DFT results

Task: estimate the PBEsol result for Ir at the Ta position in alpha-tantalum hemicarbide (No. 164) (with 16.7% iridium).
Answer: average DOS within approximately ±0.4 eV of the Fermi level 0.451 states/eV per atom

Q: What does vdW-DF2 give for a neutral In antisite on the Er site in Heusler ErPd2In (32-atom host supercell) (remark: doubtful)?
A: The average DOS within approximately ±0.4 eV of the Fermi level is 1.183 states/eV per atom.

Task: estimate the r²SCAN+D3(BJ) result for the neutral Se vacancy in PtSSe (No. 164) (24-atom simulation cell).
Answer: average DOS within approximately ±0.4 eV of the Fermi level 0.228 states/eV per atom

Task: estimate the r²SCAN+SOC result for Pd$_4$Cu$_3$As (No. 139).
Answer: average DOS within approximately ±0.4 eV of the Fermi level 0.401 states/eV per atom

Q: What does optB88-vdW give for Pd$_4$Zn$_2$GaSn (No. 123)?
A: The average DOS within approximately ±0.4 eV of the Fermi level is 0.409 states/eV per atom.

Q: What does PBEsol give for IrPt$_2$Al$_3$ (No. 139)?
A: The average DOS within approximately ±0.4 eV of the Fermi level is 0.231 states/eV per atom.

Q: What does LDA give for ZrAuGaSn (No. 47)?
A: The average DOS within approximately ±0.4 eV of the Fermi level is 0.454 states/eV per atom.

Task: estimate the optPBE-vdW result for the neutral vanadium vacancy (6-fold site) in V$_9$W$_4$ (No. 166) (52-atom simulation cell).
Answer: average DOS within approximately ±0.4 eV of the Fermi level 0.983 states/eV per atom

Task: estimate the r2SCAN result for Ta$_3$Mo$_3$Al$_2$C$_4$ (No. 164).
Answer: average DOS within approximately ±0.4 eV of the Fermi level 0.455 states/eV per atom

Task: estimate the SOGGA result for W at the Ni position in CsCl-type nickel monoaluminide (site fraction 1/16).
Answer: average DOS within approximately ±0.4 eV of the Fermi level 0.485 states/eV per atom

Task: estimate the mBEEF result for Cu at the Ni position (site 3 of 4) in Fe$_6$PtPdNi$_4$ (No. 99) (with 25% copper).
Answer: average DOS within approximately ±0.4 eV of the Fermi level 0.641 states/eV per atom, spin polarization near the Fermi level -53.95 %, total spin moment per cell 20.16 Bohr magnetons and max. atomic spin moment m$_s$ 3.000 Bohr magnetons

Task: estimate the rev-vdW-DF2 result for Ta$_3$MoS$_7$Se (No. 160).
Answer: average DOS within approximately ±0.4 eV of the Fermi level 0.523 states/eV per atom

Task: estimate the HSE06 result for FeRh$_4$ZnSn$_2$ (No. 123).
Answer: average DOS within approximately ±0.4 eV of the Fermi level 0.299 states/eV per atom, spin polarization near the Fermi level -32.63 % and max. atomic spin moment m$_s$ 3.663 Bohr magnetons

Q: What does optB86b-vdW give for neutral Si on the Pt site in Nb$_2$PtSi$_2$ (No. 127) (30-atom simulation cell)?
A: The average DOS within approximately ±0.4 eV of the Fermi level is 0.559 states/eV per atom.

Task: estimate the LDA result for Si substituting for Sb (7-fold site) in Ba2SrSn2Sb4 (C2/m) (1 in 16).
Answer: average DOS within approximately ±0.4 eV of the Fermi level 0.272 states/eV per atom

Q: What does vdW-DF give for Hf at the La position (site 1 of 2) in La$_3$Ag$_3$Zn$_8$ (No. 12) (site fraction 1/6)?
A: The average DOS within approximately ±0.4 eV of the Fermi level is 0.593 states/eV per atom.